DFT results

r²SCAN+rVV10 predicts that platinum substituting for gallium in tetragonal GaAlSb2 (P-4m2) (ordered alloy) has a Bader charge on Pt for defect charge state q = 0 of -0.75 e and a Bader charge on Pt for defect charge state q = -2 of -0.84 e.